[r2SCAN] AlB2-type ZrB2, neutral zirconium vacancy, Zr-rich growth conditions: formation energy before geometry optimization = 5.61 eV, ΔM_tot = 0.0 μ_B
[r2SCAN] perovskite CaIrO3, neutral calcium vacancy, Ca-rich growth conditions: formation energy before geometry optimization = 7.76 eV, ΔM_tot = 2.1 μ_B
[r2SCAN+rVV10] monoclinic As2Se3 in P21/c, neutral As vacancy, site 4e at 0.11 0.18 0.49, As-rich (remark: ends as Se on As's site beside a vacancy of Se): formation energy before geometry optimization = 3.09 eV, ΔM_tot = 1 μ_B
[r2SCAN] C15 ScNi2, neutral nickel vacancy, Ni-rich growth conditions: formation energy before geometry optimization = 2.30 eV, ΔM_tot = 0.0 μ_B